First-principles data

Al₄TeSe₂S in Pm, #6 by HSE06+D3(BJ) -> computed band gap 1.60 eV
Sc2InN3 in Cmcm by HSE06 hybrid DFT -> computed smallest direct gap 2.045 eV
Zn₃V₂O₈ in P-1, #2 by r2SCAN meta-GGA -> hole mass (harmonic mean over directions) 2.155 m_e
ZrTe₂ in R-3m, #166 by r2SCAN+D3(BJ) -> volume 31.4 Å³/atom